Calculations on Zn2AuInTe4 in I-42m (temperature: 300) with Boltzmann equation in r2SCAN yield a r2SCAN BTE lattice thermal conductivity at 300 K, averaged over x, y and z of 1.03 W m⁻¹ K⁻¹, a r2SCAN BTE phonon thermal conductivity κ_ph in the direction of poorest heat conduction at 300 K of 0.82 W m⁻¹ K⁻¹, a r2SCAN Boltzmann-transport lattice thermal conductivity anisotropy (highest/lowest direction) at 300 K of 1.38, a mean phonon Γ/ω at 300 K (r2SCAN BTE) of 4.46 % and a fraction of the phonon thermal conductivity carried by interband tunneling at 300 K (r2SCAN BTE) of 9.26 %.